Simulation summary

formula, symmetry, system, theory, ε(0)
K3RbBeAs2 (potassium rubidium beryllium arsenide), #160, on the lattice of K3RbBeP2, r2SCAN+D3(BJ), 7.0
YRa2AsO6, #225, -, r2SCAN, 19.4
BiAlScLiO6, #146, -3% uniaxial strain along [1-100], r2SCAN, 13.9
CaCdAl8O14 (calcium cadmium aluminum oxide), #5, -, r2SCAN, 8.9